formula & space group & method & plasma frequency [eV] & square root of the mean-square Fermi velocity [×10⁵ m/s] & product of resistivity and mean free path [×10⁻¹⁶ Ω m²] & minimum plasma frequency [eV] & largest principal plasma frequency [eV] & ρλ along the most favorable axis [×10⁻¹⁶ Ω m²] \\
\hline
IrRh2 & No. 71 & r²SCAN & 8.41 & 5.94 & 4.41 & 7.98 & 8.90 & 3.94 \\